Simulation summary

crystal  symmetry  system  theory  result
niobium diarsenide  C2/m  [010]–[100] shear strain: +3%  CHGNet 0.3.0 (machine-learned potential)  energy relative to the unstrained cell 1.141 meV/atom; shear stress 0.700 GPa
Cs2TlFeF6  Fm-3m  -  WC  largest spin moment on one atom 4.036 μB